r2SCAN gives interstitial H in amorphous InGaZnO4 of low density (4.75 g/cm³) (168-atom sample no. 5, Fermi level at the conduction band minimum, against ½H2) (remark: a learned potential made the glass; the activation energy is too high, to judge by measurements) an E_f + E_m (lowest formation energy, long-range migration barrier), q = +1 of 0.57 eV.